Calculated properties

the reaction CH* + O* → OH* + C* on Mo(110) was studied in RPBE//rev-vdW-DF2, where its ΔE‡ from the separately adsorbed reactants equals 2.10 eV. Within r²SCAN+rVV10//rev-vdW-DF2, the reaction of adsorbed cyclo[C(CH2CH3)(O)CHCHCHCHCH] with adsorbed O to adsorbed cyclo[C(CH2CH3)(O)CHCCHCHCH] and OH on Ru(0001) (remark: the same calculation in rev-vdW-DF2 missed its lab check) is found to have a ΔE‡ from the separately adsorbed reactants of 1.82 eV. the reaction Rh(acac)(CO)2* + H* → Rh(CO)2* + Hacac* on Rh(111) precovered with 5.1 H per nm² (1.57 nm² cell, Hacac: acetylacetone (enol), acac: acetylacetonate) was studied in rev-vdW-DF2 (remark: this method missed its lab check on clean surfaces' barriers; the barrier may be too low, as DFT didn't follow the whole path; DFT didn't follow the whole path), where its ΔE‡ from the separately adsorbed reactants equals 1.29 eV. Within r²SCAN+rVV10//rev-vdW-DF2, the reaction NH2* + O* → NH* + OH* on Cu(111) (remark: the same calculation in rev-vdW-DF2 missed its lab check) is found to have a ΔE‡ from the separately adsorbed reactants of 0.75 eV. Within optB88-vdW//rev-vdW-DF2, the step Al(C2H5)(ad) + H(ad) → Al(ad) + C2H6(ad) on the Al termination of Al3Ta(110) (remark: the same calculation in rev-vdW-DF2 missed its lab check; a lower minimum lies just before the saddle) is found to have a ΔE‡ from the separately adsorbed reactants of 1.30 eV. Within rev-vdW-DF2, the formation of TiCpCl2* and AlClI2* from TiCpCl3* and AlI2* on the Al-terminated γ-TiAl(110) slab (remark: this method missed its lab check; the saddle is only one stage's, and another may be higher; DFT didn't follow the whole path; further bonds break past the saddle) is found to have a ΔE‡ from the separately adsorbed reactants of 0.22 eV. Within r²SCAN+rVV10//rev-vdW-DF2, the surface reaction of acac ligands with adsorbed CH3CH2OH to adsorbed Hacac and CH3CH2O on Ir(111) (Hacac: acetylacetone (enol), acac: acetylacetonate) (remark: the same calculation in rev-vdW-DF2 missed its lab check; the saddle is only one stage's, and another may be higher; DFT didn't follow the whole path; the top lies below the separated reactants or products) is found to have a ΔE‡ from the separately adsorbed reactants of -0.12 eV. the reaction Al(N(CH3)2)2* + TiCpCl3* → Al(N(CH3)2)2Cl* + TiCpCl2* on Al-terminated Al3Ti(110) was studied in RPBE//rev-vdW-DF2, where its ΔE‡ from the separately adsorbed reactants equals 0.74 eV. the surface step CoCl2* + SiCl3* → CoCl* + SiCl4* on the Co/Si-terminated (100) face of CoSi was studied in rev-vdW-DF2 (remark: this method missed its lab check; the top lies below the separated reactants or products), where its ΔE‡ from the separately adsorbed reactants equals 1.27 eV.